When a ruthenium dopant on a calcium site (Ru_Ca) in K2NiF4-type Ca₂SiO₄ (1-in-10 replacement) is calculated with HSE06, the computed largest eigenvalue gap in the neighborhood of the Fermi level is 2.929 eV, the computed E_LUMO − E_HOMO is 2.929 eV, the net spin magnetic moment per cell is 4 μB and the largest local magnetic moment (spin contribution) is 3.320 μB.
When a nitrogen dopant on an oxygen site (N_O) in LaOH (F4̄3m) (1-in-8 replacement) is calculated with DD-RSH-CAM, the computed largest eigenvalue gap in the neighborhood of the Fermi level is 2.479 eV, the net spin magnetic moment per cell is 1 μB and the largest local magnetic moment (spin contribution) is 0.600 μB.